Calculated properties

We ran r2SCAN on HSE06 geometries on a Ti-site vacancy (V_Ti) in tetragonal strontium titanium trioxide (charge -1, spin 1/2, about C1 symmetry, nucleus: O with 1 Ti at 1.76 Å and 4 Sr at 2.58 to 2.71 Å, 3.47 Å from the atom with the most spin) (remark: this charge is never the stable one; the state is in doubt; some of the distortion may be the host's own; in a test radical the isotropic part was over 25% off the all-electron value) and found that its Fermi contact hyperfine coupling a_iso of ¹⁷O is -6.19 MHz and its ¹⁷O anisotropic HFCC A_aniso (A∥ = A_iso + 2A_aniso) is -2.37 MHz.